First-principles data

| compound | case | method | remark | result |
|---|---|---|---|---|
| self-trapped holes (a peroxide at charge +2) in amorphous InGaZnO4 (cooled at 270 K/ps) | within a few Å of an O site at E_V, original bond distances 1.94/1.99/2.00 Å (Zn–O) and 2.22 Å (In–O) | HSE06 (relaxed in HSE06) | a learned potential made the glass; not checked against measurements, and a related check on crystals missed; one site in one model; includes a lasting rearrangement of the glass | defect correlation energy U_eff -0.55 eV |
| single nitrogen vacancy close to the hBN/1L WSe2 heterointerface | 1.9 Å into the h-BN from interface 1, at a site bonded to 3 B | HSE06+D3(BJ) | one site in one model; includes a wider rearrangement of the stack; not converged with the cell's size; this method missed its lab check | defect effective U parameter centered on charge state 0 0.56 eV |
| O monovacancy close to the am-SiO2/beta-Ga2O3(-201) heterointerface | site in the amorphous SiO2 film, 3.1 Å off interface 2, CN = 2 (Si) | r²SCAN | one site in one model; includes a wider rearrangement of the stack; its rebonding leaves an atom further out short of a bond; not converged with the cell's size; the same calculation in HSE06 missed its lab check | defect effective U parameter centered on charge state +1 -2.39 eV |
| a Ga vacancy near the interface of Al2SiO5 on GaN(0001) | 4.1 Å into the GaN from interface 2, the N face, (000-1), of GaN against Al2SiO5, at a site bonded to 4 N | TASK | one site in one model; the same calculation in HSE06 missed its lab check | defect effective U parameter centered on charge state 0 0.56 eV; defect effective U parameter centered on charge state -1 0.39 eV |
| substitutional C on the Si site near the interface of SiO2 on the polar faces of 4H-SiC, model 3 | SiO2 on carbon-face (000-1) 4H-SiC, site in the SiC 1.6 Å away from interface 2, with 4 nearest-neighbour C | HSE06 | one site in one model; includes a wider rearrangement of the stack; this method missed its lab check | defect effective U parameter centered on charge state -1 -0.92 eV |
| V_Si near the interface of HfO2/SiO2 on Si(001) | on the Si side, 1.7 Å from interface 1 (SiO2 on the top (001) face of Si), site with 4 Si nearest neighbors | r²SCAN | one site in one model; includes a wider rearrangement of the stack; not converged with the cell's size; the same calculation in HSE06 missed its lab check | defect effective U parameter centered on charge state -1 0.55 eV |
| an O vacancy near the interface of SiO2 on the polar faces of Al0.25Ga0.75N | 1.4 Å into the amorphous SiO2 from interface 1, the metal face, (0001), of Al0.25Ga0.75N against SiO2, at a site bonded to 1 Ga + 2 Si | r²SCAN | one site in one model; includes a wider rearrangement of the stack; not converged with the cell's size; the same calculation in HSE06 missed its lab check | defect effective U parameter centered on charge state -1 -0.70 eV |
| near-interface K interstitial in Si4O5N2/Si(001) | 0.3 Å into the Si from interface 2, bonded to 1 H + 2 N + 6 O at charge +1, bonded to 1 H + 2 N + 2 O + 2 Si at charge -1 | r²SCAN | one site in one model; includes a wider rearrangement of the stack; its depth differs with its charge; the same calculation in HSE06 missed its lab check | defect effective U parameter centered on charge state 0 -2.01 eV |